rev-vdW-DF2 gives the band of the Si-O stretch of OH bonded to Hf and Si (one mode per cell) at the reacting site after the step Hf-O-H* + HfCl4 → Hf-O-HfCl3* + HCl (earlier: HfCl4 binds at O-H and loses Cl as HCl, then H2O replaces the grafted group's Cl with OH, releasing HCl (three times)) on α-cristobalite SiO₂(101) slab bearing 4.9 single silanols (≡Si-OH) per square nanometer of surface (1.6 nm² cell) (remark: such values missed their lab check in r2SCAN+rVV10; the product may have lower forms; less sure, as it couples to atoms that were held) a harmonic vibrational frequency of 788 cm^-1.